According to r²SCAN+rVV10, an inhibitor layer of aniline (bound by aniline → C6H6N* + ½ H2) on bare W(110) (1.48 nm² cell) (remark: this method missed its lab check on layers' densities and losses; the full layer's count is a toss-up) has a reaction energy per additional molecule on increasing the coverage from 1.3 to 2 nm⁻² of -2.76 eV and a reaction energy per additional molecule on increasing the coverage from 2 to 2.7 nm⁻² of -1.03 eV.
According to optB88-vdW on rev-vdW-DF2 geometries, an ordered monolayer of the carboxylic acid C13H26O2 (R-COOH → RCOO* + H*, R = dodecyl, H* on a surface anion) on clean monoclinic HfO$_2$($\bar{1}$11) (remark: not checked against measurements; a small difference, which magnifies errors) has a reaction energy ΔE$_r$ per molecule inserted into the monolayer (from 2.29 to 4.58 molecules/nm², negative if downhill) of -3.1 eV.
According to RPBE//r²SCAN+rVV10, an inhibitor layer of (diethylamino)trimethylsilane (bound by SiMe3(NEt2) → SiC7H18N* + ½ H2) on bare Cu(111) surface (1.48 nm² of surface per supercell) (remark: r2SCAN+rVV10 missed its lab check on layers' densities and losses; the full layer is unfavourable at 200 °C and 100 Pa; this layer may not form) has a reaction energy per additional molecule on increasing the coverage from 0.7 to 1.3 nm⁻² of 2.07 eV and a reaction energy per additional molecule on increasing the coverage from 1.3 to 2 nm⁻² of 2.28 eV.
According to BEEF-vdW on rev-vdW-DF2 geometries, an ordered monolayer of the thiol C8H18S (R-SH → RS* + ½ H2, R = octyl) on pristine Ta(110) (remark: not checked against measurements; a small difference, which magnifies errors) has a reaction energy ΔE$_r$ per molecule inserted into the monolayer (from 3.72 to 4.35 molecules/nm², negative if downhill) of -2.9 eV and a reaction energy ΔE$_r$ per molecule inserted into the monolayer (from 4.35 to 5.21 molecules/nm², negative if downhill) of -1.0 eV.
According to BEEF-vdW on rev-vdW-DF2 geometries, an ordered monolayer of the silanetriol C11H26O3Si (O-H* + R-Si(OH)3 → O-Si(OH)2R* + H2O, R = undecyl) on α-quartz SiO$_2$(0001) slab with a geminal hydroxyl coverage of 9.7 OH/nm² (remark: not checked against measurements; the silanes aren't cross-linked; a small difference, which magnifies errors; at one density or more, includes a rearrangement of the surface) has a reaction energy ΔE$_r$ per molecule inserted into the monolayer (from 3.25 to 4.87 molecules/nm², negative if downhill) of -0.1 eV.
At the optB88-vdW//r²SCAN+rVV10 level, an inhibitor layer of FC6H4NH2 (bound by FC6H4NH2 → C6H5NF* + ½ H2) on bare Ru(0001) surface (1.57 nm² of surface per supercell) (remark: r2SCAN+rVV10 missed its lab check on layers' densities and losses) shows a reaction energy per additional molecule on increasing the coverage from 0 to 0.6 nm⁻² of -2.05 eV, a reaction energy per additional molecule on increasing the coverage from 0.6 to 1.3 nm⁻² of -2.00 eV, a reaction energy per additional molecule on increasing the coverage from 1.3 to 1.9 nm⁻² of -1.92 eV, a reaction energy per additional molecule on increasing the coverage from 1.9 to 2.5 nm⁻² of -0.86 eV and a reaction energy per additional molecule on increasing the coverage from 2.5 to 3.2 nm⁻² of -0.49 eV.
According to r²SCAN+rVV10 on rev-vdW-DF2 geometries, an ordered monolayer of the thiol C8H18S (R-SH → RS* + ½ H2, R = octyl) on pristine Mo(110) (remark: not checked against measurements; a small difference, which magnifies errors) has a reaction energy ΔE$_r$ per molecule inserted into the monolayer (from 3.58 to 4.09 molecules/nm², negative if downhill) of -3.1 eV and a reaction energy ΔE$_r$ per molecule inserted into the monolayer (from 4.09 to 4.77 molecules/nm², negative if downhill) of -3.1 eV.
According to r²SCAN+rVV10 on rev-vdW-DF2 geometries, an ordered monolayer of the phosphonic acid C18H39O3P (R-PO(OH)2 → RPO3* + H2, R = octadecyl) on clean TiN(100) surface (remark: not checked against measurements; a small difference, which magnifies errors; at one density or more, includes a rearrangement of the surface) has a reaction energy ΔE$_r$ per molecule inserted into the monolayer (from 3.74 to 4.48 molecules/nm², negative if downhill) of -3.8 eV.
According to HSE06-D3(BJ)//r²SCAN+rVV10, an inhibitor layer of butylphosphonic acid (bound by BuPO3H2 + OH* → PC4H10O3* + H2O) on hydroxylated monoclinic ZrO$_2$($\bar{1}$11) with 4.5 bridging OH nm⁻² (1.33 nm² of surface per supercell) (remark: r2SCAN+rVV10 missed its lab check on layers' densities and losses) has a reaction energy per additional molecule on increasing the coverage from 0 to 0.8 nm⁻² of -2.11 eV, a reaction energy per additional molecule on increasing the coverage from 0.8 to 1.5 nm⁻² of -2.55 eV, a reaction energy per additional molecule on increasing the coverage from 1.5 to 2.3 nm⁻² of -2.80 eV, a reaction energy per additional molecule on increasing the coverage from 2.3 to 3 nm⁻² of -1.47 eV, a reaction energy per additional molecule on increasing the coverage from 3 to 3.8 nm⁻² of -1.39 eV and a reaction energy per additional molecule on increasing the coverage from 3.8 to 4.5 nm⁻² of -1.59 eV.
At the RPBE//r²SCAN+rVV10 level, an inhibitor layer of butylphosphonic acid (bound by BuPO3H2 → PC4H10O3* + ½ H2) on bare Pt(111) surface (1.67 nm² of surface per supercell) (remark: r2SCAN+rVV10 missed its lab check on layers' densities and losses) shows a reaction energy per additional molecule on increasing the coverage from 0 to 0.6 nm⁻² of 0.94 eV, a reaction energy per additional molecule on increasing the coverage from 0.6 to 1.2 nm⁻² of 0.80 eV, a reaction energy per additional molecule on increasing the coverage from 1.2 to 1.8 nm⁻² of 0.73 eV, a reaction energy per additional molecule on increasing the coverage from 1.8 to 2.4 nm⁻² of 0.70 eV, a reaction energy per additional molecule on increasing the coverage from 2.4 to 3 nm⁻² of 0.57 eV and a reaction energy per additional molecule on increasing the coverage from 3 to 3.6 nm⁻² of 0.77 eV.
At the r²SCAN+rVV10 on rev-vdW-DF2 geometries level, an ordered monolayer of the carboxylic acid C5H10O2 (R-COOH → RCOO* + H*, R = butyl, H* on a surface anion) on clean (101) facet of anatase-phase TiO$_2$ (remark: not checked against measurements; a small difference, which magnifies errors) shows a reaction energy ΔE$_r$ per molecule inserted into the monolayer (from 2.58 to 3.45 molecules/nm², negative if downhill) of -1.5 eV.
At the r²SCAN+rVV10 on rev-vdW-DF2 geometries level, an ordered monolayer of the carboxylic acid C19H38O2 (R-COOH → RCOO* + H*, R = octadecyl, H* on a surface anion) on clean Cu$_2$O(111) surface (remark: not checked against measurements; a non-stoichiometric surface may be more stable; a small difference, which magnifies errors; at one density or more, not every molecule is bonded to the surface; at one density or more, protons moved, so the layer isn't quite the equation's product; at one density or more, includes a rearrangement of the surface) shows a reaction energy ΔE$_r$ per molecule inserted into the monolayer (from 3.23 to 4.84 molecules/nm², negative if downhill) of -2.8 eV.
According to r²SCAN+rVV10, an inhibitor layer of 1-octanethiol (bound by OctSH + OH* → C8H17S* + H2O) on a-Al$_2$O$_3$ slab with 7.2 surface OH per nm² (1.11 nm² of surface per supercell) (remark: this method missed its lab check on layers' densities and losses; one patch of a glass that a learned potential made; the full layer is unfavourable at 200 °C and 100 Pa; the slab has a lower form) has a reaction energy per additional molecule on increasing the coverage from 3.6 to 4.5 nm⁻² of 0.32 eV and a reaction energy per additional molecule on increasing the coverage from 4.5 to 5.4 nm⁻² of 0.41 eV.
According to r²SCAN+rVV10 on rev-vdW-DF2 geometries, an ordered monolayer of the carboxylic acid C5H10O2 (R-COOH → RCOO* + ½ H2, R = butyl) on pristine Au(111) (remark: not checked against measurements; without the herringbone reconstruction; a small difference, which magnifies errors) has a reaction energy ΔE$_r$ per molecule inserted into the monolayer (from 3.92 to 4.58 molecules/nm², negative if downhill) of 0.4 eV and a reaction energy ΔE$_r$ per molecule inserted into the monolayer (from 4.58 to 5.49 molecules/nm², negative if downhill) of -0.6 eV.
At the HSE06-D3(BJ)//r²SCAN+rVV10 level, an inhibitor layer of aniline (bound by aniline + Cl* → C6H6N* + HCl) on Si(100)-(2×1) with two Cl per dimer, one on each dimer atom (1.18 nm² of surface per supercell) (remark: r2SCAN+rVV10 missed its lab check on layers' densities and losses; this layer may not form) shows a reaction energy per additional molecule on increasing the coverage from 0 to 0.8 nm⁻² of 0.32 eV, a reaction energy per additional molecule on increasing the coverage from 0.8 to 1.7 nm⁻² of 0.16 eV, a reaction energy per additional molecule on increasing the coverage from 1.7 to 2.5 nm⁻² of 0.10 eV, a reaction energy per additional molecule on increasing the coverage from 2.5 to 3.4 nm⁻² of -0.06 eV and a reaction energy per additional molecule on increasing the coverage from 3.4 to 4.2 nm⁻² of 1.15 eV.